[r2SCAN ΔSCF on r2SCAN+rVV10 geometries] bare W(110) surface, surface W atom (bonded to H and 10 W, and to Si of the adsorbate; level with the adsorbate-free surface's top heavy atom; one of 2 alike) beside the adsorbed product of the step SiH2* → SiH* + H* (earlier: SiH4 dissociates at its bond to H, then the fragment gives H to the face), coverage 0.88 × 10¹⁴ cm⁻² (remark: its lab check passed, but had no case like this; the product may have lower forms): W 4f7/2 BE (vs. E_F, one-point calibration to experiment) = 31.13 eV, W 4f7/2 binding energy shift relative to the substrate peak = -0.26 eV, W 4f7/2 CLS in the initial-state approximation, relative to the substrate peak = -0.13 eV, W 4f7/2 final-state shift vs. the substrate line = -0.13 eV